DFT results

r²SCAN+D3(BJ)-ATM+SOC run on tetragonal Ca1 Cu1 O2 [P4/mmm], Ag_{Ca} center, site fraction 1/8 finished: DOS within ~0.4 eV of EF = 0.247 states/eV per atom